Computed values

CuGaZr (P6̄m2), neutral V(Zr) defect (site 1 of 2), 36-atom cell by r²SCAN+D3(BJ)-ATM → density of states within about 0.4 eV of the Fermi level 0.522 states/eV per atom
Al₃Fe₂Si (Fd3̄m) by HSE → density of states within about 0.4 eV of the Fermi level 0.304 states/eV per atom
In₁₁Sr₃ (C2/m), Ge(In) defect (10-fold site), 1 in 22 by HSE → density of states within about 0.4 eV of the Fermi level 0.340 states/eV per atom
Al₂CGa (P6₃/mmc), Si(Ga) defect, 25% Si by WC → density of states within about 0.4 eV of the Fermi level 0.234 states/eV per atom
Ti6BP2 (P-62m), neutral H interstitial, 27-atom cell by HSE → density of states within about 0.4 eV of the Fermi level 0.263 states/eV per atom
PdTe₂ (P3̄m1), Co(Pd) defect, 1 in 9 by HSE → density of states within about 0.4 eV of the Fermi level 0.361 states/eV per atom
AlGa₄Y (Pmma) by GGA-PBEsol → density of states within about 0.4 eV of the Fermi level 0.352 states/eV per atom
LaTe₃Zr (C2/m), Ti(Zr) defect, 1 in 6 by r²SCAN → density of states within about 0.4 eV of the Fermi level 0.355 states/eV per atom, spin polarisation near the Fermi level 12.66 %, net spin moment of the cell 0.774 μB, largest spin moment on one atom 1.281 μB